Calculated properties

Q: What does r2SCAN on HSE06 geometries give for a nitrogen–zinc defect pair (N_O–Zn_Al) in sapphire (aluminium oxide) (charge -1, spin 1/2, about C1 symmetry, nucleus: Al with 5 O at 1.87 to 1.98 Å and 1 N at 1.88 Å, 1.88 Å from the atom with the most spin) (remark: the isotropic part lacks core polarization)?
A: The isotropic hyperfine parameter a for ²⁷Al is -29.0 MHz and the axial part b of the aluminum-27 hyperfine interaction (A∥ = A_iso + 2b) is 1.08 MHz.